Calculated properties

O at an interstitial site in a-Ga2O3, peroxo species when q = 0, r(O–Ga) = 1.97, 1.98 Å and, for the partner atom, r(O′–Ga) = 1.94, 1.95 Å / DFT-r2SCAN (remark: a learned potential made the glass; not checked against measurements, and a related check on crystals missed; a single hole may be bound too weakly; one site in one model) / effective two-electron correlation energy (U_eff): -0.17 eV
interstitial O in amorphous In-Ga-Zn oxide (In:Ga:Zn = 2:3:1), at a site where it rests at charge 0 as a peroxide ion, with O bonded to Ga at 1.93 Å, Ga at 1.96 Å, and O bonded to Ga at 2.00 Å, Ga at 2.07 Å / DFT-HSE06 (remark: a learned potential made the glass; not checked against measurements, and a related check on crystals missed; a single hole may be bound too weakly; one site in one model; includes a lasting rearrangement of the glass) / effective two-electron correlation energy (U_eff): -1.11 eV
near-interfacial V_O in an amorphous HfO2/SiO2 bilayer, both layers amorphous, interface 1, depth 2.7 Å into a-HfO2, 3 hafnium neighbors / TASK (remark: one site in one model; includes a wider rearrangement of the stack; not converged with the cell's size; a lower structure may be missing; the same calculation in HSE06 missed its lab check) / effective U for charge state +1: 0.06 eV
near-interfacial H_i defect in the SiO2-on-Si(001) structure (model #2), on the a-SiO2 side, 5.3 Å from interface 1, bonds: 1 O at charge +1, 1 Si at charge -1 / TASK (remark: one site in one model; its depth differs with its charge; the same calculation in HSE06 missed its lab check) / effective U for charge state 0: -0.70 eV
near-interfacial V_O in an amorphous SiO2/InGaZnO4 bilayer, both layers amorphous, interface 2, depth 1.2 Å into a-InGaZnO4, 3 indium neighbors / HISS (remark: one site in one model; includes a wider rearrangement of the stack; not converged with the cell's size; a lower structure may be missing; the same calculation in HSE06 missed its lab check) / effective U for charge state +1: -0.79 eV
nitrogen incorporated in place of oxygen in a low-density amorphous InGaZnO4 network (mass density 5.24 g/cm³), threefold O site in the pristine host, with Ga at 1.82 Å, Zn at 1.90 Å and In at 2.11 Å / DFT-r2SCAN (remark: a learned potential made the glass; not checked against measurements, and a related check on crystals missed; a single hole may be bound too weakly; one site in one model; includes a lasting rearrangement of the glass) / effective two-electron correlation energy (U_eff): 0.89 eV
interstitial H near the interface of SiO2 with the polar 4H-SiC faces, (0001) and (000-1), 1.2 Å into the amorphous SiO2 from interface 1, the Si face, (0001), of 4H-SiC against SiO2, bonded to 1 C at charge +2, bonded to 1 Si at charge -1 / TASK (remark: one site in one model; includes a wider rearrangement of the stack; the same calculation in HSE06 missed its lab check) / effective U for charge state +1: 1.94 eV / effective U for charge state 0: 0.97 eV
O_i defect in amorphous In-Ga-Zn oxide, cation ratio In:Ga:Zn = 1:3:6, site of a peroxide dumbbell at defect charge 0, one O lying 1.88 Å from Ga and 2.04 Å from Zn, its partner 1.99 Å from Ga and 2.00 Å from Zn / DFT-r2SCAN (remark: a learned potential made the glass; not checked against measurements, and a related check on crystals missed; a single hole may be bound too weakly; one site in one model; a lower form of another sort isn't counted) / effective two-electron correlation energy (U_eff): -0.51 eV